Calculated properties

Calculations on O_i in VSi2 [P6222, no. 180] (another low site, O next to 2 Si and 1 V, 1.39 Å from the nearest ideal Si site) with DFT-r2SCAN yield a shortest O-Si distance of 1.71 Å and a shortest O-V distance of 1.94 Å.